| Compound | Space group | Case | Functional | Remark | Result |
|---|---|---|---|---|---|
| PdSn2 | Fm-3m, cubic | +3% uniaxial strain along [001], other dimensions held | DFT-r2SCAN | - | density of states within about 0.2 eV of the Fermi energy 0.374 states/eV per atom; average Fermi velocity 9.988 10⁵ m/s; E_strain 6.890 meV per atom; tension-positive uniaxial stress 3.096 GPa |
| NbMoB2 | Pmc21 | - | r2SCAN+SOC | - | density of states within about 0.2 eV of the Fermi energy 0.403 states/eV per atom |
| Al2Cu2Ru | Cm, monoclinic | - | DFT-PBEsol | - | density of states within about 0.2 eV of the Fermi energy 0.320 states/eV per atom; Hill shear modulus 69.94 GPa; Hill Young's modulus EH 183.9 GPa; ħω_p (directional average) 3.320 eV; mean ρ0 × λ over crystal directions 19.85 10⁻¹⁶ Ω m²; Poisson's ratio from the Hill-averaged bulk and shear moduli 0.315 |
| BaCdGa3 | I4mm, tetragonal | - | DFT-r2SCAN | - | density of states within about 0.2 eV of the Fermi energy 0.414 states/eV per atom |
| AgGa2Pt2 | P-3m1, trigonal | - | DFT-HSE06 | - | density of states within about 0.2 eV of the Fermi energy 0.291 states/eV per atom; Hill shear modulus 14.49 GPa; Hill Young's modulus EH 42.02 GPa; stiffness matrix element C11 166.0 GPa; stiffness matrix element C12 128.8 GPa; stiffness matrix element C13 119.4 GPa |
| Ba2CaNbO6 | C2/m, monoclinic | -1.5% uniaxial strain along [100] | DFT-PBEsol | - | density of states within about 0.2 eV of the Fermi energy 0.964 states/eV per atom; E_strain 1.468 meV per atom; tension-positive uniaxial stress -2.127 GPa |
| CuNbZn2 | P4/mmm, tetragonal | - | r2SCAN-L | - | density of states within about 0.2 eV of the Fermi energy 0.394 states/eV per atom; average Fermi velocity 6.239 10⁵ m/s |
| Mg5Pt3 | Cmmm, orthorhombic | - | DFT-r2SCAN | - | density of states within about 0.2 eV of the Fermi energy 0.284 states/eV per atom |
| Sb2Ta3 | R-3m, rhombohedral | on the lattice of Sc3Sb2 | DFT (LDA) | - | density of states within about 0.2 eV of the Fermi energy 0.734 states/eV per atom |
| Pd8Te | I4/mmm | -1% uniaxial strain along [001] | r2SCAN+SOC | - | density of states within about 0.2 eV of the Fermi energy 0.964 states/eV per atom |
| Al3IrMo3Ru | P3m1, trigonal | - | sX-LDA | - | density of states within about 0.2 eV of the Fermi energy 0.363 states/eV per atom |
| PtS2Se2Ti | P3m1, trigonal | - | LDA (VWN) | - | density of states within about 0.2 eV of the Fermi energy 0.204 states/eV per atom |
| half-Heusler BiCuMg | - | at 3 GPa | HSE03 | - | density of states within about 0.2 eV of the Fermi energy 0.147 states/eV per atom |
| TaNb2Co2Mo | Cmmm | - | DFT-PBEsol | - | density of states within about 0.2 eV of the Fermi energy 0.909 states/eV per atom; Hill shear modulus 68.41 GPa; Hill Young's modulus EH 186.6 GPa; Poisson's ratio from the Hill-averaged bulk and shear moduli 0.363; longitudinal sound speed in the polycrystalline material 5.383 km s⁻¹; S-wave velocity of the polycrystalline material 2.492 km s⁻¹ |
| LuAg2Al | Fm-3m | - | WC | - | density of states within about 0.2 eV of the Fermi energy 0.358 states/eV per atom; average Fermi velocity 7.091 10⁵ m/s |
| Ag3BaSi | R3m, rhombohedral | - | DFT-HSE06 | - | density of states within about 0.2 eV of the Fermi energy 0.315 states/eV per atom |
| Br2ISc | P6_3/mmc, hexagonal | - | MGGAC | - | density of states within about 0.2 eV of the Fermi energy 0.773 states/eV per atom |
| GeTe2 | P42/mnm | - | WC+SOC | - | density of states within about 0.2 eV of the Fermi energy 0.872 states/eV per atom |
| C2Hf3N2V | P4mm, tetragonal | - | DFT-PBEsol | - | density of states within about 0.2 eV of the Fermi energy 0.435 states/eV per atom; Hill shear modulus 180.1 GPa; Hill Young's modulus EH 437.9 GPa; stiffness matrix element C11 484.1 GPa; stiffness matrix element C12 176.4 GPa; stiffness matrix element C13 105.2 GPa |
| Au3In4 | Cmmm, orthorhombic | - | TPSS | - | density of states within about 0.2 eV of the Fermi energy 0.363 states/eV per atom |
| Pd3InCu2 | P-3m1 | - | HSEsol+SOC | - | density of states within about 0.2 eV of the Fermi energy 0.313 states/eV per atom |
| CuMo7 | P4/mmm, tetragonal | - | DFT-PBEsol | - | density of states within about 0.2 eV of the Fermi energy 0.879 states/eV per atom |
| Al2FeMn | P4/mmm, tetragonal | +2% biaxial strain in the (100) plane | DFT-r2SCAN | - | density of states within about 0.2 eV of the Fermi energy 0.764 states/eV per atom; average Fermi velocity 3.449 10⁵ m/s; electron spin polarization in an energy window around EF -36.45 %; highest spin moment of any atom 3.209 μ_B; E_strain 22.41 meV per atom; ⟨σ∥⟩ (tension positive) -3.867 GPa |
| AlNb5 | Cmmm, orthorhombic | - | TM | - | density of states within about 0.2 eV of the Fermi energy 0.903 states/eV per atom |
| FeNiPt | I4mm, tetragonal | +2.4% biaxial strain in the (110) plane | DFT-HSE06 | doubtful: it relaxed to a cell whose proportions differ from the given one's by over 8% | density of states within about 0.2 eV of the Fermi energy 0.274 states/eV per atom; electron spin polarization in an energy window around EF -29.34 %; highest spin moment of any atom 3.552 μ_B; E_strain 12.80 meV per atom; ⟨σ∥⟩ (tension positive) 6.120 GPa |
| MoSiTi | Ima2, orthorhombic | - | DFT-HSE06 | - | density of states within about 0.2 eV of the Fermi energy 0.455 states/eV per atom |
| NiPtSn2 | P-3m1 | on the lattice of NiPtBi2 | DFT-PBEsol | - | density of states within about 0.2 eV of the Fermi energy 0.495 states/eV per atom; average Fermi velocity 7.668 10⁵ m/s |
| TiIr7 | Fm-3m | +2% biaxial strain in the (001) plane, other dimensions held | DFT-HSE06 | - | density of states within about 0.2 eV of the Fermi energy 0.712 states/eV per atom; E_strain 28.28 meV per atom; ⟨σ∥⟩ (tension positive) 15.28 GPa |
| Cd4PbSeTe4 | I4/mmm, tetragonal | on the lattice of PbSn4SeTe4 | SCAN | - | density of states within about 0.2 eV of the Fermi energy 0.363 states/eV per atom |
| N2NbW2Zr | Amm2, orthorhombic | - | DFT-PBEsol | - | density of states within about 0.2 eV of the Fermi energy 0.608 states/eV per atom; ħω_p (directional average) 3.954 eV; mean ρ0 × λ over crystal directions 11.31 10⁻¹⁶ Ω m² |
| NSc3 | P6_3/mcm, hexagonal | - | DFT-HSE06 | - | density of states within about 0.2 eV of the Fermi energy 0.909 states/eV per atom |
| Ge3Pb2 | Imma, orthorhombic | - | DFT-HSE06 | - | density of states within about 0.2 eV of the Fermi energy 0.130 states/eV per atom |